Simulation summary

Within ωB97X-D3(BJ), gaseous NiBr (name: nickel monobromide) is found to have an interatomic distance d(Ni-Br) of 2.214 Å.